- surface obtained by adding 7.2 Cl atoms per nm² to bare Mo(110), recoil ejection of MoCl from the surface, kick along the outward normal to the group MoCl as a whole with ligands that it shared with its neighbours, which has 10 Mo-Mo, 1 Mo-Cl and 2 Cl-Mo bonds to the surface and whose Mo lies 1.90 Å below the highest atom, 0.84 nm² cell at 0 K, one trajectory after a recoil of 10.42 eV: r2SCAN molecular dynamics normal component of the MoCl kinetic energy after 14.59 fs 9.07 eV, normal component of the MoCl kinetic energy after 30 fs 6.58 eV, normal component of the MoCl kinetic energy after 44.56 fs 5.11 eV, normal component of the MoCl kinetic energy after 67.12 fs 3.77 eV, normal component of the MoCl kinetic energy after 88.94 fs 2.75 eV, normal component of the MoCl kinetic energy after 115.12 fs 1.84 eV